First-principles data

With r2SCAN, we obtain for Ni$_2$Cu$_5$Sn$_4$Sb$_4$ [P$\bar{3}$m1] a total magnetic moment per atom of 0.00 μB per atom.

With SCAN, we obtain for Sr$_3$CaNb$_4$Si$_2$O$_{14}$ [P2$_1$] a calculated density of 4.98 g/cc.

Calculations on In$_3$AlSeS$_5$ [P3$_1$] with HSE06 yield an enthalpy of formation of -0.80 eV/atom.

With r2SCAN, we obtain for Hf4Zr2PbSnB10 [P3m1] a bulk elastic modulus of 171 GPa.